Simulation summary

| compound | case | functional | remark | thermochemical threshold at 0 K [eV] |
|---|---|---|---|---|
| the gas-phase dissociative electron attachment e⁻ + ReF → Re + F⁻ | - | ωB97M-V//ωB97X-D3(BJ) | not checked against measurements; includes a large, rough spin-orbit shift; a ground state's spin is unsure | 1.15 |
| the gas-phase dissociative ionization e⁻ + InH2(OiPr) → InH(OiPr) + H⁺ + 2 e⁻ | - | CCSD(T)//ωB97X-D3(BJ) | not checked against measurements | 16.56 |
| CFCl⁺ formation from gas-phase CFCl₂ (e⁻ + CFCl₂ → CFCl⁺ + Cl + 2e⁻) | - | ωB97M-V//ωB97X-D3(BJ) | not checked against measurements | 12.60 |
| ionizing collision of an electron with a free ZrF(OH)₂ molecule producing Zr(OH)₂ + F⁺ + 2e | - | B2GP-PLYP-D3(BJ)//ωB97X-D3(BJ) | not checked against measurements; a ground state's spin is unsure | 24.34 |
| ion-pair production in the gas phase (e + BH₂(OH₂) → H₂O⁺ + BH₂⁻ + e) | - | PBE0-D3(BJ)//ωB97X-D3(BJ) | not checked against measurements; a ground state's spin is unsure; the neutral has a lower form | 12.66 |
| gas-phase ion-pair formation e⁻ + SnH2Me2 → SnH2Me⁺ + CH3⁻ + e⁻ | - | r²SCAN-D4//ωB97X-D3(BJ) | not checked against measurements | 10.03 |
| process e⁻ + CF₃CH=CHF → CF₃CHCF⁻ + H (DEA, gas phase) | parent molecule: (E)-1,3,3,3-tetrafluoropropene | r²SCAN-D4//ωB97X-D3(BJ) | not checked against measurements | 2.47 |
| gas-phase ion-pair formation e⁻ + ZrMeCl → ZrCl⁺ + CH3⁻ + e⁻ | - | CCSD(T)//ωB97X-D3(BJ) | not checked against measurements; a ground state's spin is unsure | 9.60 |
| gas-phase dissociative electron attachment e⁻ + SiMe(CF3) → Si(CF3) + CH3⁻ | - | B2GP-PLYP-D3(BJ)//ωB97X-D3(BJ) | not checked against measurements | 3.24 |
| gas-phase ion-pair formation e⁻ + GaH2(OMe) → GaH2⁺ + OCH3⁻ + e⁻ | - | ωB97M-V//ωB97X-D3(BJ) | not checked against measurements | 9.44 |
| gas-phase ion-pair formation e⁻ + Ir(C5Me5)(cod) → Ir(cod)⁺ + C5Me5⁻ + e⁻ | cod: 1,5-cyclooctadiene | PBE0-D3(BJ)//ωB97X-D3(BJ) | not checked against measurements | 9.58 |
| gas-phase negative ion formation via e⁻ + MoHF₅ → MoF₅⁻ + H | - | ωB97M-V//ωB97X-D3(BJ) | not checked against measurements | -2.29 |
| reaction WCl₄Br(g) + e⁻ → WCl₄⁺(g) + Br⁻(g) + e⁻ | - | r²SCAN-D4//ωB97X-D3(BJ) | not checked against measurements | 6.95 |
| gas-phase dissociative electron attachment e⁻ + InMe(NEtMe) → InMe⁻ + NEtMe | - | r²SCAN-D4//ωB97X-D3(BJ) | not checked against measurements | 0.77 |
| gas-phase dissociative ionization e⁻ + ZnMe(O2CH) → ZnMe + O2CH⁺ (rearranged) + 2 e⁻ | - | ωB97M-V//ωB97X-D3(BJ) | not checked against measurements | 12.13 |
| electron-induced cleavage of a free W(OH)₄ molecule into neutral W(OH)₃, the OH⁺ fragment ion and 2 outgoing electrons | - | B2GP-PLYP-D3(BJ)//ωB97X-D3(BJ) | not checked against measurements; a ground state's spin is unsure | 17.43 |
| ion-pair production in the gas phase (e + WCl₅(AsH₃) → AsH₃⁺ + WCl₅⁻ + e) | - | B2GP-PLYP-D3(BJ)//ωB97X-D3(BJ) | not checked against measurements | 7.08 |
| gas-phase DEA channel SiH₂(NiPr₂) + e⁻ → SiH₂⁻ + NiPr₂ | - | B2GP-PLYP-D3(BJ)//ωB97X-D3(BJ) | not checked against measurements | 1.97 |
| gas-phase dissociative ionisation to a cation made up of loosely bound fragments (GeH₂(PH₃) + e⁻ → GeH₂⁺ + PH₃ + 2e⁻) | - | CCSD(T)//ωB97X-D3(BJ) | not checked against measurements | 9.68 |
| gas-phase negative ion formation via e⁻ + SiCl₂(OH)₂ → SiCl(OH)₂⁻ + Cl | - | CCSD(T)//ωB97X-D3(BJ) | not checked against measurements | 2.89 |
| gas-phase dissociative ionization e⁻ + SiCl2(NEtMe) → SiCl2⁺ + NEtMe + 2 e⁻ | - | PBE0-D3(BJ)//ωB97X-D3(BJ) | not checked against measurements | 11.76 |
| gas-phase ion-pair formation e⁻ + SiH2MeCl → SiH2Me⁺ + Cl⁻ + e⁻ | - | ωB97M-V//ωB97X-D3(BJ) | not checked against measurements | 8.49 |
| gas-phase dissociative electron attachment e⁻ + AsMe2(NHMe) → AsMe2⁻ + NHMe | - | r²SCAN-D4//ωB97X-D3(BJ) | not checked against measurements | 1.85 |
| gas-phase dissociative ionization e⁻ + Al(OiPr)2 → Al(OiPr)⁺ + OiPr + 2 e⁻ | - | CCSD(T)//ωB97X-D3(BJ) | not checked against measurements | 11.42 |